First-principles data

| Formula | Symmetry | System | Theory | Remark | Electron effective mass m* [m0] |
|---|---|---|---|---|---|
| orthorhombic SiS2 | - | at 2 GPa | PBE+D3(BJ) | - | 0.72 |
| 2H-AlP | - | keeping the GaP lattice | GGA-PBEsol | - | 0.32 |
| Ba1 O6 Sn1 Zr2 | #25 | -3.6% (010) biaxial strain, out-of-plane dimension fixed | r²SCAN | - | 0.80 |
| Hf1 O8 Ti2 Zr1 | #35 | +0.5% [100] uniaxial strain | AM05 | doubtful: the result may have an error that comes from the set-up or the analysis | 1.77 |